gaseous WCl5(OEt) (name: pentachloro(ethoxo)tungsten) was studied in ωB97X-D3(BJ), where its shortest W–Cl bond length (central atom to ligand) equals 2.289 angstrom, its center-to-ligand d_max(W–Cl) equals 2.316 angstrom, its W-O internuclear distance equals 1.803 angstrom, its minimum Cl-W-Cl angle equals 87 °, its maximum Cl-W-Cl angle equals 178 ° and its Cl-W-O bond angle (min.) equals 86 °.
gaseous WCl5(SMe)⁺ (doublet, rearranged, cation of: pentachloro(methanethiolato)tungsten) was studied in ωB97X-D3(BJ), where its d_min(W–Cl) equals 2.180 angstrom and its W-S internuclear distance equals 2.546 angstrom.
gaseous WCl5(NEt2) was studied in PBE0-D3(BJ), where its min. d(W-Cl) (central atom–ligand) equals 2.303 angstrom, its longest W–Cl coordination distance at the W center equals 2.327 angstrom, its central-atom-to-ligand W-N distance equals 1.928 angstrom, its IAO charge on the central W equals 1.41 e and its atoms-in-molecules (AIM) charge of the central W atom equals 2.62 e.
Within PBE0-D3(BJ), gaseous WCl5(NCMe) (NCMe: acetonitrile) is found to have a min. d(W-Cl) (central atom–ligand) of 2.254 angstrom, a longest W–Cl coordination distance at the W center of 2.321 angstrom, a central-atom-to-ligand W-N distance of 2.176 angstrom, an IAO charge on the central W of 1.28 e and an atoms-in-molecules (AIM) charge of the central W atom of 2.42 e.
Within ωB97X-D3(BJ), gaseous WCl5(NH2) (name: amidopentachlorotungsten) is found to have a shortest W–Cl bond length (central atom to ligand) of 2.277 angstrom, a center-to-ligand d_max(W–Cl) of 2.305 angstrom, a W-N internuclear distance of 1.935 angstrom, a minimum Cl-W-Cl angle of 85 °, a maximum Cl-W-Cl angle of 169 ° and a Cl-W-N bond angle (min.) of 83 °.
gaseous WCl3(OiPr)3 was studied in PBE0-D3(BJ), where its min. d(W-Cl) (central atom–ligand) equals 2.319 angstrom, its longest W–Cl coordination distance at the W center equals 2.390 angstrom, its min. d(W-O) (central atom–ligand) equals 1.824 angstrom, its longest W–O coordination distance at the W center equals 1.840 angstrom, its IAO charge on the central W equals 1.72 e and its atoms-in-molecules (AIM) charge of the central W atom equals 2.95 e.